Simulation summary

## H2O on CO-precovered Ir(111) (7.8 CO/nm²), simulation cell of 1.03 nm² in the surface plane
rev-vdW-DF2 results
O-H bond length of the adsorbed species: 0.98 angstrom